With rev-vdW-DF2, we obtain for NH3 adsorbed on a (111) iridium surface already carrying 1.9 acetylacetonate groups per square nanometer (1.61 nm² cell, acac: acetylacetonate) a d_min(N–Ir), adsorbate N to surface Ir of 2.14 Å and a maximum N–H bond distance in the adsorbate of 1.04 Å.